Computed values

Compound  Space group  Theory  B_0 [GPa]
AgCu2Sn  Amm2  DFT (PBEsol)  116
Ba2PtZn  Amm2, #38  DFT (PBEsol)  24
Mg6Se5S  P-62m  PET-OMAD-S (machine-learned potential)  64
Ba2SrPbSe4  P2/m, #10  PET-OMat-S (machine-learned potential)  39
Tl3NbO4  Imm2, #44  DFT (PBEsol)  21
BaSrOsH6  F-43m, #216  DFT (PBEsol)  50
Li2GaRhO4  P2/m, #10  HSE06 hybrid DFT  140
Ba2Zn2PSbF2  P4mm, #99  PET-MAD-S 1.6 (machine-learned potential)  51
Ta3InC  Cmcm, #63  PET-OMAD-S (machine-learned potential)  183
TiTaAu  P4/nmm  SevenNet-0 (machine-learned potential)  155
LaFeCoP2  I-4m2, #119  DFT (PBEsol)  139
TiNiAs  P63/mmc  DFT (PBEsol)  118
HfCuZn4  P6/mmm, #191  DFT (PBEsol)  120
YZn6Sb  P4/mmm, #123  DFT (PBEsol)  69
ordered ZrCu2Si0.5Ge1.5  Amm2, #38  MACE-MPA-0 (machine-learned potential)  134
ordered W1.5Mo1.5Rh  P-4m2, #115  DFT (PBEsol)  296
TiVMoCo  F-43m, #216  DFT (PBEsol)  216
Sr4SnS5  R-3m, #166  DFT (PBEsol)  55
K2CaCdBi2  P-4m2, #115  PET-OMat-S (machine-learned potential)  17
SrCu2Al3  P6/mmm, #191  SevenNet-l3i5 (machine-learned potential)  72
WRh3Al4  Pmmm, #47  DFT (PBEsol)  207
BaS3 (barium trisulfide)  Cmcm, #63  DFT (PBEsol)  24
Sr6S5Te  C2/m, #12  DFT (PBEsol)  49
Y2RhNi  P4/mmm, #123  r2SCAN meta-GGA  101
In2AlNP2  I-4m2, #119  HSE06 hybrid DFT  95
Li2GeO3 (lithium metagermanate)  P212121, #19  DFT (PBEsol)  68
Li2PbSnCl6  R3  DFT (PBEsol)  20
BaCaLa2Ir  P4/mmm, #123  optB88-vdW  46
Mo4V2C3  P31m, #157  SevenNet-l3i5 (machine-learned potential)  218
Zn7Se2S4Te  Cm, #8  PET-OMAD-S (machine-learned potential)  67
TiSe2Br2  C2/m  PET-OMAD-S+D3(BJ) (machine-learned potential)  33
LuSbO4  C2/c, #15  SevenNet-l3i5 (machine-learned potential)  146